Calculated properties

A Zn atom (bonded to 4 O; 3.34 Å from the defect) at interstitial H (charge -1; as a hydroxyl; nearest metals Ga at 2.4 Å, Zn at 2.6 Å, In at 2.8 Å, Ga at 3.1 Å and Zn at 3.3 Å) in amorphous InGaZnO4 was studied in DFT-r2SCAN (remark: not checked against measurements; a learned potential made the glass; metals trap two of the electrons, and in HSE06 such forms are almost never as stable as charge +1; includes a lasting rearrangement of the glass; without the cell's charged background, about 0.2 eV higher per unit of positive charge; with the core hole its sign may differ), where its initial-state Zn 1s core-level shift (CLS) from the mean Zn binding energy in the defect-free film equals 0.32 eV and its Zn 1s binding energy shift in the initial-state approximation, relative to the same atom without the defect equals 0.00 eV.